Simulation summary

Formula; Case; Functional; Result
second transition state (TS2) for breaking the Si-N bond of the Si3N4 model cluster SiF3-NHSiH3 with HF in water; "4 further explicit waters, etchant at 1 mol/L, associative path; at this point: H transfer"; ωB97M-V/SMD//B3LYP-D4; "Si-N WBO (bond to leaving group) 0.62; charge of the central Si in Knizia's intrinsic atomic orbital scheme 2.03 e; net atomic charge of the leaving N from IAO population analysis -1.07 e"
first transition state for cleavage of the Si-N bond in the silicon nitride cluster model Si(OH)3-NH2 by aqueous OH⁻; "6 further explicit waters, etchant at 1 mol/L, associative path; at this point: Si-O forms and 2 H transfers"; ωB97M-V/SMD//B3LYP-D4; "Si-N WBO (bond to leaving group) 0.45; charge of the central Si in Knizia's intrinsic atomic orbital scheme 1.82 e; net atomic charge of the leaving N from IAO population analysis -0.76 e; Wiberg bond order of the Si–O bond being formed 0.25"
the third intermediate in the aqueous cleavage of the Si-N bond of Si(NHSiH3)(NH2)2-NH2 (a cluster model of silicon nitride) by OH⁻ with N(CH3)4⁺; "3 further explicit waters, etchant at 1 mol/L, its parts already together, associative path; at this point: adduct"; ωB97M-V/SMD//B3LYP-D4; "Si-N WBO (bond to leaving group) 0.39; charge of the central Si in Knizia's intrinsic atomic orbital scheme 1.71 e; net atomic charge of the leaving N from IAO population analysis -0.78 e; Wiberg bond order of the new Si–O bond 0.57"
second transition state in the aqueous cleavage of the Si-N bond of Si(CH2SiH3)(OH)2-NHSiH3 (a cluster model of SiCN) by F⁻ with NH4⁺; "3 further explicit waters, etchant at 1 mol/L, its parts already together, associative path; at this point: H transfer"; ωB97M-V/SMD//B3LYP-D4; "Si-N WBO (bond to leaving group) 0.51; charge of the central Si in Knizia's intrinsic atomic orbital scheme 1.76 e; net atomic charge of the leaving N from IAO population analysis -1.06 e"
third transition state in the aqueous cleavage of the Si-N bond of Si(NH2)F2-N(SiH3)2 (a cluster model of silicon nitride) by HF with H3PO4; "3 further explicit waters, etchant at 1 mol/L, its parts already together, associative path; at this point: 2 H transfers"; ωB97M-V/SMD//B3LYP-D4; "Si-N WBO (bond to leaving group) 0.57; charge of the central Si in Knizia's intrinsic atomic orbital scheme 1.90 e; net atomic charge of the leaving N from IAO population analysis -1.24 e"
TS3 (aq.) of F⁻ etching of the Si-N bond in cluster Si(OH)3-NHSiH3 modelling Si3N4; "6 further explicit waters, etchant at 1 mol/L, associative path; at this point: H transfer"; ωB97M-V/SMD//B3LYP-D4; "Si-N WBO (bond to leaving group) 0.37; charge of the central Si in Knizia's intrinsic atomic orbital scheme 1.88 e; net atomic charge of the leaving N from IAO population analysis -0.93 e"
first transition state in the aqueous cleavage of the Si-N bond of Si(NHSiH3)(NH2)2-NH2 (a cluster model of silicon nitride) by two HF; "3 further explicit waters, etchant at 1 mol/L, its parts already together, associative path; at this point: Si-F forms"; ωB97M-V/SMD//B3LYP-D4; "Si-N WBO (bond to leaving group) 0.52; charge of the central Si in Knizia's intrinsic atomic orbital scheme 1.75 e; net atomic charge of the leaving N from IAO population analysis -0.78 e; Wiberg bond order of the Si–F bond being formed 0.13"
the fourth intermediate in the aqueous cleavage of the Si-N bond of SiF3-N(CH3)SiH3 (a cluster model of SiCN) by water (helped by H3PO4); "3 further explicit waters, etchant at 1 mol/L, associative path; at this point: adduct"; ωB97M-V/SMD//B3LYP-D4; "Si-N WBO (bond to leaving group) 0.44; charge of the central Si in Knizia's intrinsic atomic orbital scheme 2.00 e; net atomic charge of the leaving N from IAO population analysis -0.80 e; Wiberg bond order of the new Si–O bond 0.71"
first TS for cleaving the Si-N bond of a Si(NH2)2(OH)-N(SiH3)2 silicon nitride cluster with HF in the presence of H3PO4, in aqueous solution; "3 further explicit waters, etchant at 1 mol/L, its parts already together, associative path; at this point: Si-O forms"; ωB97M-V/SMD//B3LYP-D4; "Si-N WBO (bond to leaving group) 0.75; charge of the central Si in Knizia's intrinsic atomic orbital scheme 1.77 e; net atomic charge of the leaving N from IAO population analysis -1.34 e; Wiberg bond order of the Si–O bond being formed 0.18"
the second intermediate in the aqueous cleavage of the Si-N bond of Si(NHSiH3)2(NH2)-NH2 (a cluster model of silicon nitride) by HO2⁻ (keeping its O-O bond); "3 further explicit waters, etchant at 1 mol/L, associative path; at this point: adduct"; ωB97M-V/SMD//B3LYP-D4; "Si-N WBO (bond to leaving group) 0.75; charge of the central Si in Knizia's intrinsic atomic orbital scheme 1.71 e; net atomic charge of the leaving N from IAO population analysis -1.01 e; Wiberg bond order of the new Si–O bond 0.55"
fourth intermediate in the aqueous cleavage of the Si-N bond of Si(NH2)2(OH)-NH2 (a cluster model of silicon nitride) by HF with HCl; "3 further explicit waters, etchant at 1 mol/L, its parts already together, associative path; at this point: adduct"; ωB97M-V/SMD//B3LYP-D4; "Si-N WBO (bond to leaving group) 0.47; charge of the central Si in Knizia's intrinsic atomic orbital scheme 1.82 e; net atomic charge of the leaving N from IAO population analysis -0.76 e; Wiberg bond order of the new Si–F bond 0.48"
transition state 3 for aqueous-phase rupture of the Si–N bond by H2PO4⁻ in a Si(NH2)(OH)2-N(SiH3)2 cluster representing silicon nitride; "3 further explicit waters, etchant at 1 mol/L, associative path; at this point: Si-N breaks"; ωB97M-V/SMD//B3LYP-D4; "Si-N WBO (bond to leaving group) 0.19; charge of the central Si in Knizia's intrinsic atomic orbital scheme 1.88 e; net atomic charge of the leaving N from IAO population analysis -1.15 e"
fifth intermediate in the aqueous cleavage of the Si-N bond of Si(NH2)3-NHBH2 (a cluster model of SiBN) by water (helped by H3PO4); "3 further explicit waters, etchant at 1 mol/L, associative path; at this point: adduct"; ωB97M-V/SMD//B3LYP-D4; "Si-N WBO (bond to leaving group) 0.33; charge of the central Si in Knizia's intrinsic atomic orbital scheme 1.76 e; net atomic charge of the leaving N from IAO population analysis -0.82 e"
intermediate 1 for NH3-assisted Si-N hydrolysis of Si(NH2)2F-N(SiH3)2 (Si3N4 cluster model) in water; "3 further explicit waters, etchant at 1 mol/L, associative path; at this point: adduct"; ωB97M-V/SMD//B3LYP-D4; "Si-N WBO (bond to leaving group) 0.69; charge of the central Si in Knizia's intrinsic atomic orbital scheme 1.78 e; net atomic charge of the leaving N from IAO population analysis -1.33 e; Wiberg bond order of the new Si–O bond 0.39"
TS2 for Si–N bond cleavage of Si(NHSiH3)2(NH2)–NHSiH3 by HF/HCl in water, a cluster model of Si₃N₄; "3 further explicit waters, etchant at 1 mol/L, its parts already together, associative path; at this point: H transfer"; ωB97M-V/SMD//B3LYP-D4; "Si-N WBO (bond to leaving group) 0.78; charge of the central Si in Knizia's intrinsic atomic orbital scheme 1.75 e; net atomic charge of the leaving N from IAO population analysis -1.18 e"
first transition state in water for Si-N bond scission in the SiN cluster model Si(NHSiH3)2(NH2)-NH2 by H3PO4 in combination with H3O⁺; "3 further explicit waters, etchant at 1 mol/L, its parts already together, associative path; at this point: Si-O forms"; ωB97M-V/SMD//B3LYP-D4; "Si-N WBO (bond to leaving group) 0.58; charge of the central Si in Knizia's intrinsic atomic orbital scheme 1.78 e; net atomic charge of the leaving N from IAO population analysis -0.79 e; Wiberg bond order of the Si–O bond being formed 0.08"